Calculated properties

TiO2 with an amorphous structure, reaction Ti-O + HCl → Ti-Cl + H-O of one molecule with one Ti-O bond, transition state at one 1.92 Å bond chosen for its low TS energy, attacked Ti coordinated by 5 O, leaving O by 3 Ti at 101° and 131° to that bond by r²SCAN+rVV10 (remark: a learned potential made the glass; the attacked bond doesn't fully break) → QTAIM charge of the attacked Ti center 2.26 e, net Bader charge on the departing O -1.26 e, Bader charge of the molecule-derived Cl -0.52 e, QTAIM charge of the transferred H atom 0.46 e